First-principles data

Within r2SCAN meta-GGA, Au6Bi5 [Cmmm] is found to have a resistivity–mean free path product along the worst axis of 18.0 ×10⁻¹⁶ Ω m².